Relaxed structures from a DFT study of Mo at the coincidence interface of Rh(111) with Si-terminated 3C-SiC(111)

They can include metastable forms and reference structures, such as a clean host or a free molecule. Learned potentials proposed many of the starting structures, and made any amorphous part.

A periodic cell (C36MoRh83Si36), relaxed in r2SCAN with the first 30 atoms held:
156
Lattice="8.0618 4.6545 0 -8.0618 4.6545 0 0 0 25.4217" pbc="T T T"
Si -5.378 3.107 21.382
Si -0.003 3.106 21.382
Si 5.372 3.107 21.382
Si -2.696 4.651 21.382
Si 2.679 4.651 21.382
Si 8.053 4.651 21.382
Si -5.375 6.2 21.382
Si 0 6.201 21.382
Si 5.374 6.201 21.382
C -4.483 4.653 21.872
C 0.892 4.653 21.872
C 6.267 4.653 21.872
C 0.892 1.55 22.005
C -1.796 3.102 22.023
C 3.579 3.101 22.023
C -1.795 6.204 22.005
C 3.579 6.204 22.005
C 0.892 7.756 22.023
Rh -3.145 2.312 23.864
Rh -0.437 2.327 23.864
Rh 2.23 2.311 23.864
Rh -7.18 4.664 23.864
Rh -4.483 4.653 23.932
Rh -1.805 4.665 23.864
Rh 0.892 4.653 23.932
Rh 3.57 4.665 23.864
Rh 6.267 4.653 23.932
Rh -3.124 6.982 23.864
Rh -0.458 6.966 23.864
Rh 2.251 6.982 23.864
Rh 0.89 1.551 0.601
Rh -1.794 6.206 0.601
Rh 3.579 6.209 0.601
Rh -1.8 1.565 0.657
Rh -5.836 3.869 0.658
Rh -3.125 3.876 0.657
Rh -0.461 3.869 0.657
Rh 2.251 3.876 0.659
Rh 4.912 3.868 0.659
Rh -4.487 6.221 0.658
Rh 0.888 6.219 0.657
Rh -0.438 8.53 0.658
Rh -0.449 0.78 2.826
Rh -4.482 3.102 2.824
Rh 0.894 3.103 2.825
Rh -5.827 5.434 2.825
Rh -3.138 5.435 2.826
Rh -0.455 5.433 2.825
Rh 2.238 5.432 2.826
Rh 4.921 5.431 2.826
Rh -1.796 7.758 2.825
Rh -1.795 3.104 2.855
Rh 3.579 3.104 2.864
Rh 0.892 7.758 2.856
Rh -3.14 2.327 5.033
Rh -0.448 2.331 5.033
Rh 2.237 2.332 5.04
Rh -4.483 4.646 5.011
Rh -7.164 4.661 5.034
Rh -1.798 4.661 5.033
Rh 0.882 4.663 5.012
Rh 3.581 4.657 5.04
Rh 6.276 4.663 5.012
Rh -3.14 6.985 5.04
Rh -0.457 6.989 5.034
Rh 2.236 6.978 5.034
Rh -1.786 1.551 7.22
Rh 0.888 1.554 7.246
Rh -5.824 3.893 7.22
Rh -3.148 3.879 7.22
Rh -0.451 3.894 7.221
Rh 2.245 3.87 7.248
Rh 4.907 3.882 7.248
Rh -4.475 6.227 7.247
Rh -1.791 6.206 7.246
Rh 0.9 6.205 7.22
Rh 3.581 6.215 7.246
Rh -0.46 8.535 7.22
Rh -0.466 0.762 9.419
Rh -4.49 3.129 9.418
Rh -1.796 3.108 9.382
Rh 0.905 3.118 9.423
Rh -3.154 5.44 9.424
Rh -0.428 5.431 9.419
Rh 2.24 5.406 9.421
Rh 4.928 5.417 9.423
Rh -5.804 5.452 9.421
Rh -1.82 7.771 9.42
Rh 0.893 7.762 9.378
Mo 3.579 3.108 9.47
Rh -3.126 2.33 11.583
Rh -0.454 2.347 11.582
Rh 2.222 2.32 11.602
Rh -7.194 4.65 11.58
Rh -1.802 4.651 11.584
Rh 3.576 4.679 11.603
Rh -3.118 6.983 11.602
Rh -0.429 6.971 11.579
Rh 2.242 7.016 11.578
Rh -4.483 4.67 11.751
Rh 0.901 4.66 11.754
Rh 6.262 4.656 11.754
Si -2.716 1.6 13.796
Si 2.678 1.592 13.814
Si -0.035 3.057 13.798
Si 2.72 4.637 13.815
Si -8.009 4.655 13.799
Si -2.638 4.65 13.797
Si -0.035 6.255 13.798
Si -2.725 7.733 13.816
Si 2.655 7.707 13.799
C -4.478 4.645 14.359
C 0.881 4.654 14.358
C 6.27 4.663 14.358
C 0.9 1.553 14.489
C -1.796 3.102 14.5
C 3.578 3.102 14.517
C -1.803 6.212 14.489
C 3.576 6.196 14.489
C 0.891 7.757 14.499
Si -4.482 4.65 16.318
Si 0.888 4.654 16.318
Si 6.269 4.657 16.318
Si 0.895 1.552 16.361
Si -1.796 3.102 16.364
Si 3.578 3.102 16.376
Si -1.799 6.207 16.361
Si 3.578 6.201 16.36
Si 0.891 7.756 16.363
C -0.902 1.542 16.964
C -3.594 3.108 16.964
C 1.779 3.114 16.968
C -6.263 4.654 16.964
C -0.892 4.656 16.964
C 4.488 4.654 16.968
C -3.593 6.193 16.968
C 1.782 6.194 16.964
C -0.907 7.767 16.964
Si -0.902 1.543 18.86
Si -3.592 3.107 18.86
Si 1.782 3.109 18.862
Si -6.266 4.654 18.86
Si -0.893 4.655 18.86
Si 4.484 4.654 18.862
Si -3.591 6.196 18.862
Si 1.784 6.197 18.86
Si -0.905 7.763 18.86
C -2.697 1.563 19.474
C 2.676 1.563 19.474
C -0.013 3.091 19.474
C -8.052 4.652 19.473
C -2.678 4.651 19.474
C 2.698 4.653 19.474
C -0.01 6.217 19.473
C -2.699 7.744 19.474
C 2.675 7.744 19.473

A periodic cell (C36MoRh83Si36), relaxed in r2SCAN with the first 30 atoms held:
156
Lattice="8.0618 4.6545 0 -8.0618 4.6545 0 0 0 25.4217" pbc="T T T"
Si -5.378 3.107 21.382
Si -0.003 3.106 21.382
Si 5.372 3.107 21.382
Si -2.696 4.651 21.382
Si 2.679 4.651 21.382
Si 8.053 4.651 21.382
Si -5.375 6.2 21.382
Si 0 6.201 21.382
Si 5.374 6.201 21.382
C -4.483 4.653 21.872
C 0.892 4.653 21.872
C 6.267 4.653 21.872
C 0.892 1.55 22.005
C -1.796 3.102 22.023
C 3.579 3.101 22.023
C -1.795 6.204 22.005
C 3.579 6.204 22.005
C 0.892 7.756 22.023
Rh -3.145 2.312 23.864
Rh -0.437 2.327 23.864
Rh 2.23 2.311 23.864
Rh -7.18 4.664 23.864
Rh -4.483 4.653 23.932
Rh -1.805 4.665 23.864
Rh 0.892 4.653 23.932
Rh 3.57 4.665 23.864
Rh 6.267 4.653 23.932
Rh -3.124 6.982 23.864
Rh -0.458 6.966 23.864
Rh 2.251 6.982 23.864
Rh 0.89 1.552 0.596
Rh -1.798 6.206 0.594
Rh 3.578 6.207 0.595
Rh -1.802 1.565 0.656
Rh -5.838 3.869 0.658
Rh -3.125 3.876 0.661
Rh -0.464 3.869 0.657
Rh 2.248 3.878 0.661
Rh 4.911 3.869 0.656
Rh -4.49 6.219 0.658
Rh 0.886 6.218 0.656
Rh -0.442 8.529 0.662
Rh -0.452 0.778 2.823
Rh -4.485 3.103 2.823
Rh 0.89 3.102 2.823
Rh -5.83 5.432 2.83
Rh -3.141 5.432 2.824
Rh -0.456 5.432 2.825
Rh 2.234 5.431 2.826
Rh 4.919 5.431 2.826
Rh -1.796 7.759 2.822
Rh -1.8 3.104 2.855
Rh 3.575 3.101 2.854
Rh 0.89 7.758 2.852
Rh -3.148 2.331 5.031
Rh -0.466 2.331 5.011
Rh 2.232 2.328 5.035
Rh -7.171 4.658 5.033
Rh -4.488 4.657 5.034
Rh -1.801 4.662 5.033
Rh 0.886 4.651 5.032
Rh 3.579 4.652 5.033
Rh 6.265 4.657 5.034
Rh -3.132 6.987 5.01
Rh -0.454 6.986 5.032
Rh 2.233 6.968 5.011
Rh 0.892 1.547 7.247
Rh -1.791 1.553 7.221
Rh -5.838 3.902 7.229
Rh -3.147 3.872 7.217
Rh -0.461 3.887 7.222
Rh 2.222 3.88 7.221
Rh 4.916 3.888 7.224
Rh -4.499 6.195 7.242
Rh -1.802 6.207 7.246
Rh 0.897 6.204 7.218
Rh 3.574 6.207 7.243
Rh -0.468 8.527 7.223
Rh -0.44 0.761 9.422
Rh -4.505 3.132 9.405
Rh -1.798 3.106 9.386
Rh 0.889 3.098 9.416
Rh 3.566 3.093 9.383
Rh -3.171 5.418 9.414
Rh -0.435 5.432 9.424
Rh 2.226 5.422 9.418
Rh 4.942 5.433 9.428
Rh -1.809 7.776 9.423
Rh 0.897 7.779 9.38
Mo -5.798 5.443 9.46
Rh -3.132 2.318 11.584
Rh -0.45 2.347 11.591
Rh 2.239 2.322 11.594
Rh -7.206 4.629 11.585
Rh -1.826 4.648 11.594
Rh 3.548 4.663 11.584
Rh -3.142 7.003 11.589
Rh -0.456 6.966 11.582
Rh 2.234 7.009 11.588
Rh -4.509 4.67 11.681
Rh 0.88 4.668 11.726
Rh 6.258 4.658 11.778
Si -2.718 1.605 13.803
Si 2.665 1.584 13.808
Si -0.028 3.058 13.806
Si -8.012 4.668 13.822
Si -2.63 4.653 13.81
Si 2.74 4.659 13.804
Si -0.029 6.256 13.8
Si -2.717 7.707 13.802
Si 2.662 7.714 13.804
C 6.265 4.658 14.349
C -4.473 4.648 14.365
C 0.895 4.657 14.351
C 0.898 1.556 14.508
C -1.79 3.102 14.507
C 3.579 3.101 14.498
C -1.791 6.208 14.504
C 3.581 6.208 14.503
C 0.893 7.762 14.498
Si -4.478 4.652 16.32
Si 0.894 4.655 16.316
Si 6.267 4.655 16.318
Si 0.895 1.553 16.371
Si -1.793 3.102 16.37
Si 3.58 3.102 16.365
Si -1.793 6.206 16.367
Si 3.581 6.207 16.367
Si 0.894 7.76 16.366
C -0.903 1.54 16.968
C -3.59 3.111 16.971
C 1.783 3.115 16.968
C -6.26 4.655 16.969
C -0.885 4.655 16.968
C 4.488 4.654 16.965
C -3.59 6.196 16.968
C 1.783 6.197 16.965
C -0.904 7.769 16.966
Si -0.903 1.542 18.863
Si -3.59 3.109 18.863
Si 1.784 3.11 18.862
Si -6.264 4.654 18.862
Si -0.89 4.654 18.861
Si 4.485 4.654 18.861
Si -3.59 6.198 18.861
Si 1.784 6.198 18.861
Si -0.903 7.765 18.861
C -2.696 1.563 19.476
C 2.678 1.563 19.475
C -0.011 3.09 19.475
C -8.05 4.652 19.476
C -2.676 4.653 19.476
C 2.699 4.653 19.475
C -0.009 6.218 19.475
C -2.698 7.745 19.475
C 2.677 7.745 19.476

A periodic cell (C36MoRh83Si36), relaxed in r2SCAN with the first 30 atoms held:
156
Lattice="8.0618 4.6545 0 -8.0618 4.6545 0 0 0 25.4217" pbc="T T T"
Si -5.378 3.107 21.382
Si -0.003 3.106 21.382
Si 5.372 3.107 21.382
Si -2.696 4.651 21.382
Si 2.679 4.651 21.382
Si 8.053 4.651 21.382
Si -5.375 6.2 21.382
Si 0 6.201 21.382
Si 5.374 6.201 21.382
C -4.483 4.653 21.872
C 0.892 4.653 21.872
C 6.267 4.653 21.872
C 0.892 1.55 22.005
C -1.796 3.102 22.023
C 3.579 3.101 22.023
C -1.795 6.204 22.005
C 3.579 6.204 22.005
C 0.892 7.756 22.023
Rh -3.145 2.312 23.864
Rh -0.437 2.327 23.864
Rh 2.23 2.311 23.864
Rh -7.18 4.664 23.864
Rh -4.483 4.653 23.932
Rh -1.805 4.665 23.864
Rh 0.892 4.653 23.932
Rh 3.57 4.665 23.864
Rh 6.267 4.653 23.932
Rh -3.124 6.982 23.864
Rh -0.458 6.966 23.864
Rh 2.251 6.982 23.864
Rh 0.891 1.553 0.594
Rh -1.795 6.206 0.595
Rh 3.578 6.206 0.595
Rh -1.8 1.565 0.658
Rh -5.837 3.868 0.659
Rh -3.125 3.875 0.659
Rh -0.461 3.869 0.66
Rh 2.249 3.876 0.66
Rh 4.913 3.868 0.659
Rh -4.487 6.219 0.658
Rh 0.888 6.218 0.66
Rh -0.437 8.53 0.659
Rh -0.451 0.777 2.824
Rh -4.482 3.103 2.822
Rh 0.892 3.102 2.828
Rh -5.828 5.43 2.823
Rh -3.139 5.433 2.823
Rh -0.453 5.432 2.828
Rh 2.237 5.432 2.828
Rh 4.921 5.431 2.823
Rh -1.795 7.757 2.823
Rh -1.797 3.101 2.858
Rh 3.581 3.102 2.858
Rh 0.892 7.759 2.858
Rh -3.137 2.332 5.026
Rh -0.45 2.326 5.028
Rh 2.232 2.331 5.028
Rh -7.168 4.654 5.026
Rh -4.483 4.655 5.03
Rh -1.793 4.659 5.028
Rh 0.891 4.655 5.039
Rh 3.58 4.66 5.028
Rh 6.266 4.655 5.032
Rh -3.143 6.983 5.026
Rh -0.455 6.982 5.028
Rh 2.236 6.979 5.029
Rh 0.892 1.538 7.218
Rh -1.783 1.551 7.222
Rh -5.828 3.885 7.221
Rh -3.142 3.88 7.22
Rh -0.454 3.891 7.226
Rh 2.228 3.876 7.225
Rh 4.918 3.894 7.224
Rh -4.48 6.207 7.219
Rh -1.81 6.217 7.218
Rh 0.9 6.205 7.225
Rh 3.594 6.217 7.217
Rh -0.461 8.527 7.224
Rh -0.46 0.768 9.437
Rh -4.488 3.12 9.422
Rh -1.805 3.101 9.383
Rh 0.882 3.13 9.441
Rh 3.587 3.1 9.383
Rh -5.811 5.43 9.423
Rh -3.149 5.42 9.423
Rh -0.427 5.429 9.442
Rh 2.221 5.412 9.442
Rh 4.935 5.43 9.436
Rh -1.8 7.772 9.435
Rh 0.892 7.769 9.383
Rh -3.128 2.317 11.588
Rh 2.255 2.327 11.579
Rh -0.44 2.369 11.582
Rh -1.811 4.644 11.578
Rh -7.187 4.654 11.587
Mo 0.892 4.658 11.601
Rh 3.542 4.651 11.582
Rh -3.133 7.002 11.587
Rh -0.427 6.956 11.583
Rh 2.231 7.005 11.579
Rh -4.483 4.659 11.82
Rh 6.267 4.659 11.794
Si -2.722 1.602 13.804
Si 2.651 1.605 13.805
Si -0.045 3.034 13.81
Si -8.007 4.655 13.804
Si -2.629 4.655 13.805
Si 2.763 4.653 13.809
Si -0.044 6.276 13.81
Si -2.72 7.706 13.805
Si 2.653 7.703 13.806
C -4.483 4.654 14.346
C 0.892 4.655 14.296
C 6.266 4.654 14.346
C 0.891 1.549 14.511
C -1.799 3.101 14.512
C 3.582 3.101 14.512
C -1.798 6.207 14.511
C 3.581 6.207 14.511
C 0.892 7.761 14.512
Si -4.483 4.654 16.317
Si 0.892 4.654 16.298
Si 6.266 4.654 16.316
Si 0.891 1.549 16.37
Si -1.797 3.101 16.371
Si 3.581 3.101 16.371
Si -1.797 6.206 16.37
Si 3.581 6.206 16.37
Si 0.891 7.759 16.371
C -0.906 1.539 16.969
C -3.594 3.114 16.97
C 1.78 3.115 16.961
C -6.261 4.654 16.97
C -0.885 4.654 16.961
C 4.488 4.654 16.969
C -3.594 6.193 16.97
C 1.78 6.192 16.961
C -0.907 7.768 16.969
Si -0.904 1.542 18.862
Si -3.592 3.11 18.863
Si 1.782 3.111 18.859
Si -6.265 4.654 18.863
Si -0.889 4.654 18.859
Si 4.484 4.654 18.862
Si -3.592 6.196 18.863
Si 1.782 6.195 18.859
Si -0.905 7.764 18.862
C -2.698 1.563 19.476
C 2.676 1.564 19.474
C -0.012 3.09 19.474
C -8.051 4.652 19.475
C -2.676 4.652 19.474
C 2.697 4.652 19.474
C -0.01 6.218 19.474
C -2.699 7.744 19.476
C 2.675 7.743 19.474

A periodic cell (C36MoRh83Si36), relaxed in r2SCAN with the first 30 atoms held:
156
Lattice="8.0618 4.6545 0 -8.0618 4.6545 0 0 0 25.4217" pbc="T T T"
Si -5.378 3.107 21.382
Si -0.003 3.106 21.382
Si 5.372 3.107 21.382
Si -2.696 4.651 21.382
Si 2.679 4.651 21.382
Si 8.053 4.651 21.382
Si -5.375 6.2 21.382
Si 0 6.201 21.382
Si 5.374 6.201 21.382
C -4.483 4.653 21.872
C 0.892 4.653 21.872
C 6.267 4.653 21.872
C 0.892 1.55 22.005
C -1.796 3.102 22.023
C 3.579 3.101 22.023
C -1.795 6.204 22.005
C 3.579 6.204 22.005
C 0.892 7.756 22.023
Rh -3.145 2.312 23.864
Rh -0.437 2.327 23.864
Rh 2.23 2.311 23.864
Rh -7.18 4.664 23.864
Rh -4.483 4.653 23.932
Rh -1.805 4.665 23.864
Rh 0.892 4.653 23.932
Rh 3.57 4.665 23.864
Rh 6.267 4.653 23.932
Rh -3.124 6.982 23.864
Rh -0.458 6.966 23.864
Rh 2.251 6.982 23.864
Rh 0.89 1.558 0.596
Rh -1.798 6.212 0.594
Rh 3.576 6.212 0.595
Rh -1.802 1.57 0.655
Rh -5.839 3.875 0.656
Rh -3.127 3.882 0.657
Rh -0.464 3.874 0.657
Rh 2.247 3.882 0.657
Rh 4.909 3.874 0.657
Rh -4.49 6.224 0.657
Rh 0.885 6.224 0.655
Rh -0.44 8.536 0.657
Rh -0.457 0.789 2.824
Rh -4.487 3.114 2.818
Rh 0.888 3.114 2.822
Rh -5.832 5.443 2.824
Rh -3.143 5.444 2.824
Rh -0.459 5.443 2.82
Rh 2.232 5.446 2.827
Rh 4.916 5.443 2.821
Rh -1.801 7.768 2.82
Rh 0.886 7.769 2.85
Rh -1.799 3.114 2.851
Rh 3.574 3.115 2.852
Rh -3.148 2.347 5.023
Rh -0.457 2.345 5.026
Rh 2.228 2.347 5.029
Rh -7.173 4.676 5.025
Rh -4.491 4.673 5.028
Rh -1.806 4.678 5.017
Rh 0.883 4.67 5.025
Rh 3.575 4.674 5.03
Rh 6.266 4.676 5.017
Rh -3.146 6.999 5.027
Rh -0.462 7 5.026
Rh 2.228 6.993 5.017
Rh -1.795 1.577 7.212
Rh 0.886 1.571 7.239
Rh -5.839 3.896 7.192
Rh -3.159 3.9 7.213
Rh -0.473 3.918 7.197
Rh 2.218 3.894 7.212
Rh 4.925 3.918 7.194
Rh -4.488 6.227 7.224
Rh -1.806 6.23 7.234
Rh 0.89 6.223 7.214
Rh 3.57 6.226 7.236
Rh -0.461 8.555 7.211
Rh -0.484 0.787 9.415
Rh -4.503 3.144 9.411
Rh -1.812 3.139 9.376
Rh 0.865 3.144 9.426
Rh 3.56 3.131 9.396
Rh -3.146 5.44 9.419
Rh -0.453 5.463 9.419
Rh 2.213 5.463 9.415
Rh 4.93 5.463 9.417
Rh -1.811 7.804 9.402
Rh 0.886 7.788 9.373
Rh -5.797 5.459 9.48
Mo 2.232 2.406 11.444
Rh -3.15 2.368 11.588
Rh -0.455 2.369 11.581
Rh -7.23 4.686 11.566
Rh -1.837 4.678 11.583
Rh 3.538 4.686 11.578
Rh -3.142 7.033 11.558
Rh -0.451 7.003 11.596
Rh 2.226 7.045 11.578
Rh 6.242 4.696 11.732
Rh 0.888 4.656 11.793
Rh -4.567 4.775 11.91
Si -2.714 1.585 13.792
Si -0.025 3.044 13.807
Si -8.01 4.64 13.796
Si -2.615 4.635 13.814
Si 2.74 4.645 13.806
Si -0.032 6.251 13.803
Si -2.709 7.697 13.791
Si 2.66 7.682 13.812
Si -5.374 6.186 13.88
C -4.455 4.604 14.393
C 0.893 4.647 14.357
C 6.27 4.641 14.355
C 0.903 1.536 14.502
C -1.784 3.082 14.507
C 3.581 3.082 14.495
C -1.793 6.196 14.506
C 3.587 6.185 14.507
C 0.897 7.749 14.506
Si -4.471 4.632 16.339
Si 0.894 4.647 16.318
Si 6.27 4.643 16.313
Si 0.898 1.542 16.372
Si -1.789 3.089 16.37
Si 3.58 3.091 16.369
Si -1.791 6.197 16.368
Si 3.584 6.192 16.369
Si 0.895 7.748 16.369
C -0.9 1.528 16.968
C -3.584 3.095 16.976
C 1.784 3.105 16.968
C -6.256 4.644 16.97
C -0.885 4.645 16.968
C 4.491 4.641 16.966
C -3.589 6.184 16.969
C 1.786 6.186 16.968
C -0.902 7.758 16.969
Si -0.9 1.536 18.863
Si -3.587 3.1 18.867
Si 1.785 3.104 18.863
Si -6.263 4.648 18.864
Si -0.889 4.648 18.862
Si 4.486 4.646 18.862
Si -3.589 6.192 18.864
Si 1.786 6.191 18.862
Si -0.902 7.758 18.862
C -2.694 1.555 19.476
C 2.679 1.558 19.475
C -0.01 3.085 19.475
C -8.049 4.647 19.476
C -2.675 4.647 19.476
C 2.7 4.647 19.475
C -0.008 6.212 19.475
C -2.697 7.739 19.476
C 2.678 7.739 19.476

A slab (C36MoRh83Si36, net moment 9 μB), relaxed in r2SCAN with the first 30 atoms held:
156
Lattice="8.0618 4.6545 0 -8.0618 4.6545 0 0 0 36.14" pbc="T T F"
Si -5.377 3.107 14.035
Si -0.003 3.106 14.035
Si 5.372 3.107 14.035
Si -2.696 4.651 14.035
Si 2.679 4.651 14.035
Si 8.054 4.651 14.035
Si -5.374 6.2 14.035
Si 0 6.201 14.035
Si 5.375 6.201 14.035
C -4.483 4.653 14.525
C 0.892 4.653 14.525
C 6.267 4.653 14.525
C 0.892 1.55 14.658
C -1.795 3.102 14.677
C 3.579 3.101 14.677
C -1.795 6.204 14.658
C 3.579 6.204 14.658
C 0.892 7.756 14.677
Rh -3.145 2.312 16.517
Rh -0.436 2.327 16.517
Rh 2.23 2.311 16.517
Rh -7.179 4.664 16.517
Rh -1.804 4.665 16.517
Rh 3.57 4.665 16.517
Rh -3.123 6.982 16.517
Rh -0.457 6.966 16.517
Rh 2.251 6.982 16.517
Rh -4.483 4.653 16.585
Rh 0.892 4.653 16.585
Rh 6.267 4.653 16.585
Si 2.683 1.55 6.496
Si -0.004 3.1 6.496
Si 5.371 3.1 6.496
Si -2.69 4.653 6.496
Si 2.685 4.653 6.496
Si 8.059 4.653 6.496
Si -0.004 6.205 6.496
Si 5.371 6.205 6.496
Si 2.683 7.755 6.496
C 0.892 1.55 7.093
C -1.795 3.101 7.094
C 3.58 3.101 7.094
C -4.482 4.653 7.089
C 0.892 4.653 7.089
C 6.267 4.653 7.089
C -1.795 6.204 7.093
C 3.58 6.204 7.093
C 0.892 7.756 7.094
Si 0.892 1.55 9.001
Si -1.795 3.101 9.002
Si 3.58 3.101 9.002
Si -4.482 4.653 8.996
Si 0.892 4.653 8.996
Si 6.267 4.653 8.996
Si -1.795 6.204 9.001
Si 3.58 6.204 9.001
Si 0.892 7.756 9.001
C -0.9 1.547 9.61
C -3.588 3.104 9.61
C 1.786 3.103 9.61
C -6.271 4.653 9.61
C -0.896 4.653 9.61
C 4.478 4.653 9.61
C -3.588 6.201 9.61
C 1.787 6.202 9.61
C -0.901 7.758 9.61
Si -0.9 1.547 11.513
Si -3.588 3.103 11.512
Si 1.786 3.103 11.513
Si -6.271 4.653 11.512
Si -0.896 4.653 11.513
Si 4.478 4.653 11.513
Si -3.587 6.202 11.513
Si 1.787 6.202 11.513
Si -0.901 7.758 11.512
C -2.695 1.56 12.121
C 2.679 1.56 12.121
C -0.01 3.092 12.121
C -8.054 4.652 12.121
C -2.679 4.652 12.121
C 2.695 4.652 12.121
C -0.008 6.214 12.121
C -2.697 7.747 12.121
C 2.678 7.747 12.121
Rh 0.889 1.549 18.67
Rh -1.802 1.563 18.735
Rh -5.838 3.868 18.735
Rh -3.126 3.872 18.739
Rh -0.464 3.868 18.734
Rh 2.247 3.875 18.739
Rh 4.912 3.868 18.734
Rh -4.489 6.217 18.736
Rh -1.797 6.204 18.668
Rh 0.886 6.216 18.735
Rh 3.577 6.203 18.668
Rh -0.442 8.526 18.739
Rh -0.453 0.773 20.9
Rh -4.485 3.099 20.9
Rh -1.798 3.1 20.933
Rh 0.89 3.098 20.9
Rh 3.575 3.1 20.93
Rh -5.83 5.427 20.908
Rh -3.142 5.428 20.9
Rh -0.456 5.427 20.904
Rh 2.233 5.428 20.903
Rh 4.918 5.427 20.904
Rh -1.798 7.753 20.904
Rh 0.889 7.756 20.93
Rh -3.146 2.325 23.11
Rh -0.464 2.328 23.09
Rh 2.23 2.322 23.113
Rh 0.889 4.649 23.113
Rh 3.578 4.65 23.11
Rh -7.17 4.653 23.113
Rh -4.488 4.652 23.116
Rh -1.798 4.654 23.11
Rh 6.265 4.652 23.113
Rh -3.132 6.981 23.089
Rh -0.455 6.98 23.11
Rh 2.233 6.965 23.089
Rh -1.799 1.547 25.32
Rh 0.896 1.543 25.316
Rh -5.83 3.887 25.323
Rh -3.143 3.874 25.315
Rh -0.456 3.875 25.319
Rh 2.23 3.876 25.315
Rh 4.918 3.874 25.32
Rh -4.497 6.195 25.323
Rh -1.801 6.202 25.314
Rh 0.888 6.202 25.32
Rh 3.575 6.203 25.313
Rh -0.458 8.529 25.316
Rh -0.427 0.773 27.492
Rh -4.5 3.122 27.493
Rh -1.799 3.1 27.49
Rh 0.901 3.075 27.492
Rh 3.562 3.077 27.494
Rh -3.168 5.426 27.492
Rh -0.455 5.428 27.488
Rh 2.234 5.427 27.489
Rh 4.919 5.427 27.488
Rh -1.8 7.752 27.49
Rh 0.902 7.777 27.493
Mo -5.829 5.427 27.572
Rh -3.136 2.312 29.635
Rh -1.789 4.647 29.636
Rh 6.248 4.645 29.636
Rh 0.884 4.663 29.634
Rh 3.574 4.664 29.636
Rh -0.469 6.968 29.637
Rh -0.458 2.321 29.651
Rh 2.229 2.311 29.663
Rh -7.168 4.657 29.661
Rh -4.499 4.656 29.661
Rh -3.145 6.976 29.653
Rh 2.23 6.975 29.651
